Simulation summary

At the r2SCAN+rVV10 level, Ba₂BiGeS₅ (Cmc2₁, no. 36) shows a states at Fermi level with spin-orbit coupling of 0.10 per eV per atom. According to r²SCAN, Cu₂In₂Sn (C2/c, no. 15) has a states at Fermi level with spin-orbit coupling of 0.31 per eV per atom. At the r²SCAN level, Ta6NbRu2 (C2/m) shows a states at Fermi level with spin-orbit coupling of 0.60 per eV per atom and a cohesive energy with spin-orbit coupling of 7.32 eV/atom. According to r²SCAN, CaAu₅Al (I4̄m2, no. 119) has a states at Fermi level with spin-orbit coupling of 0.35 per eV per atom.